amorphous SiO₂ slab with an areal density of 4.1 OH per nm², etch step (*O)3Si(OH) + HF(g) → (*O)3SiF + H2O(g) (HF replacing OH, with a neighbouring group of the surface as the proton's relay), at a site where one Si atom starts bonded to O at 1.59, O at 1.61, O at 1.64, O at 1.65 Å, 1.45 nm² cell by ωB97M-V//r2SCAN+rVV10 with a CCSD(T) cluster correction (remark: not checked against measurements; one patch of a glass that a learned potential made; one site of one small amorphous model; the surface is metastable, as it has a lower form) -> adsorption energy before reaction (negative if bound) -0.68 eV, reaction energy (from the separated reactants to the separated products) -0.34 eV, reaction energy (from the separated reactants to the adsorbed products, before desorption) -0.37 eV, desorption energy of the gaseous product 0.03 eV
(2×1) Si(100) with H on every dimer atom, one each, etch step H2O2(g) → H2O (near the surface, with no covalent bond to it) + O (on its neighbour Si and the site's own Si), with the surface's Si-Si (the named bond) parted (the first reaction of H2O2 near the Si-Si back bond of (*Si)2Si(OH)2; once the site has reacted with 1 H2O), 1.18 nm² cell by HSE06-D3(BJ)//r2SCAN+rVV10 with a ωB97M-V cluster correction (remark: not checked against measurements) -> adsorption energy before reaction (negative if bound) -0.55 eV, reaction energy (from the separated reactants to the product) -5.90 eV